Simulation summary

crystal; symmetry; theory; remark; result
(110)-oriented cubic BaSrZrSnO6 surface; No. 216; DFT-r2SCAN; -; specific surface energy 1.39 J m⁻²
Li3LaAs2; P-3m1; DFT-r2SCAN; no self-trapped carrier was found; E_ST (hole) 0.00 eV
(100)-oriented rock-salt ZrB surface; No. 225; the study of adsorption in HSE06 (starting from r²SCAN's structures); -; E_ads of CO (HSE06) -2.725 eV
(11-2)-oriented monoclinic Fe2Ni3 surface; No. 12; PET-MAD; -; non-dissociative H2 adsorption energy for structures optimised and evaluated with a machine-learning interatomic potential -0.96 eV
(211)-oriented tetragonal La2Al2Sn surface; No. 127; DFT-r2SCAN; -; vacuum work function 3.45 eV
ScNi3Ga2; P63/mmc; DFT-r2SCAN; -; enthalpy of formation -0.56 eV/atom
monoclinic LiGd2RuO6; No. 14; DFT-r2SCAN; -; "mass per unit volume 7.47 g/cm3; decomposition energy (negative if stable) -19 meV/atom; cohesive energy per atom 5.97 eV/atom"
monoclinic Rh7Ir3; No. 12; DFT-PBEsol; -; enthalpy of formation -0.02 eV/atom